DFT results

At the r2SCAN+rVV10 with HSE06 band edges level, fcc Ag(111) on rhombohedral InF3(0001) (remark: this method failed a lab check: a barrier's change between two metals on one substrate) shows an electron barrier of 1.42 eV and a hole barrier of 5.02 eV.